Q: What does SCAN give for CoTiF6 [Fm-3m, No. 225] (remark: not the ground state)?
A: The largest spin moment on one atom is 2.786 μB.

Q: What does r2SCAN meta-GGA give for ZnCr2O4 [Fd-3m, No. 227] (FM)?
A: The largest spin moment on one atom is 2.737 μB.

Q: What does DFT-LDA give for MoVSe4 [P-6m2] (-2.25% biaxial strain in the (0001) plane, other dimensions held)?
A: The largest spin moment on one atom is 0.628 μB.

Q: What does DFT (PBEsol) give for Na2NiO2 [P-3m1, No. 164]?
A: The largest spin moment on one atom is 0.973 μB.

Q: What does DFT (PBE) give for GdGa3B4O12 [R32, No. 155]?
A: The largest spin moment on one atom is 6.783 μB.

Q: What does r2SCAN meta-GGA give for LiBaV2F11 [I4/m, No. 87]?
A: The largest spin moment on one atom is 1.010 μB.

Q: What does PBE+U give for Rb6FeO4 [P63mc, No. 186]?
A: The largest spin moment on one atom is 4.140 μB.

Task: estimate the r2SCAN meta-GGA result for RbCeOSe [Pmm2, No. 25].
Answer: largest spin moment on one atom 0.859 μB

Task: estimate the DFT (PBE) result for Mn2SnSi [P-6m2, No. 187].
Answer: largest spin moment on one atom 1.961 μB

In experiments on unstrained CoO (NaCl type, Fm-3m), the ordered moment is 3.8 μB (for Co, extrapolated to 0 K).
Q: What does WC give for CoO [R3m, No. 160] (-3% biaxial strain parallel to (0001)) (remark: doubtful: the cells may differ in a second way, such as a distortion that only some of them made, so their differences needn't come from the stated change)?
A: The largest spin moment on one atom is 1.959 μB.

Task: estimate the DFT (PBEsol) result for CrAsO4 [Cmcm] (remark: not the ground state).
Answer: largest spin moment on one atom 2.765 μB

Task: estimate the DFT (PBEsol) result for FeNiP [Pm] (-1% biaxial strain in the (010) plane).
Answer: largest spin moment on one atom 2.055 μB

Task: estimate the LDA+U result for CoZnOS [P3m1, No. 156] (+2.4% biaxial strain parallel to (0001)).
Answer: largest spin moment on one atom 2.562 μB

Q: What does HSEsol give for Sc2Co2N3Cl3 [P-6m2] (remark: not the ground state)?
A: The largest spin moment on one atom is 2.489 μB.

Task: estimate the HSE06 hybrid DFT result for a two-dimensional structure of CuBr2.
Answer: largest spin moment on one atom 0.558 μB

Task: estimate the r2SCAN meta-GGA result for Cr2PtO5 [Cmcm].
Answer: largest spin moment on one atom 2.820 μB

Task: estimate the PBE0 result for CdMnSe2 [Pm, No. 6] (+3% biaxial strain parallel to (100)).
Answer: largest spin moment on one atom 4.499 μB

Q: What does PBE+U give for Sr2Cu2VF12 [P-1]?
A: The largest spin moment on one atom is 0.990 μB.

Task: estimate the HSE06 hybrid DFT result for VPtS4 [P2/m].
Answer: largest spin moment on one atom 1.075 μB

Q: What does r2SCAN meta-GGA give for BaSr3Co4F16 [Cm, No. 8]?
A: The largest spin moment on one atom is 2.770 μB.

Task: estimate the HSE03 result for SmS [Fm-3m, No. 225].
Answer: largest spin moment on one atom 5.623 μB

Task: estimate the rev-vdW-DF2 result for Cr2OSeBr2 [Pmm2, No. 25].
Answer: largest spin moment on one atom 3.072 μB

Q: What does RPBE give for cubic perovskite RbMnF3 (fixed RbVF3 cell)?
A: The largest spin moment on one atom is 4.487 μB.

Task: estimate the PBE+U result for Li3MgNi4O8 [R-3m].
Answer: largest spin moment on one atom 1.760 μB